Computed values

Q: What does r2SCAN give for InGa2Al3N6 (space group P3m1) (-1.6% biaxial strain in the (10-10) plane)?
A: The calculated band gap is 1.8 eV.

Task: estimate the SCAN result for AuH₂NaO₂ (space group Pm) (external pressure of 4 GPa).
Answer: calculated band gap 0.0 eV